| compound | space group | case | theory | shortest bromine-aluminum distance [angstrom] | shortest bromine-nitrogen distance [angstrom] | shortest bromine-titanium distance [angstrom] | Br offset from the closest perfect-lattice N position (a vacancy) [angstrom] |
|---|---|---|---|---|---|---|---|
| TiAlN2 | I41/amd | Br migration by the interstitial mechanism, at rest Br takes a site of N and pushes that atom out, at the highest saddle for diffusion within the (001) plane, Br next to 2 Al and 4 N and 3 Ti, host N displaced off the lattice sites | r²SCAN | 2.16 | 2.18 | 2.24 | 0.80 |